Simulation summary

| Formula | Space group | Case | Method | avg. Bader charge (3 La sites, 2.5 Å from defect center) [e] | avg. Bader charge (2 O sites, 2.6 Å from defect center) [e] | Bader partial charge q on one oxygen atom lying 2.7 Å from the defect center [e] | Bader partial charge q on one lanthanum atom lying 2.7 Å from the defect center [e] | avg. Bader charge (3 O sites, 2.8 Å from defect center) [e] | Bader partial charge q on one lanthanum atom lying 3.7 Å from the defect center [e] |
|---|---|---|---|---|---|---|---|---|---|
| hexagonal La2O3 | P-3m1 | O vacancy defect (Vac_O), charge +2, on the O site with 4 La at 2.37 to 2.45 Å | r2SCAN | 2.06 | -1.38 | -1.38 | 2.07 | -1.43 | 2.10 |